Calculated properties

compound  case  method  d(Al–Br) for the bond formed by the reaction [Å]  Mayer bond index of the Al-Br bond that the reaction creates
intermediate minimum on the potential energy surface for the gas-phase ligand exchange Ti(CH3)3Br + Al(CH3)3 → Ti(CH3)4 + Al(CH3)2Br  singlet, with both the old and the new bonds, off the path  ωB97X-D3(BJ)  2.44  0.58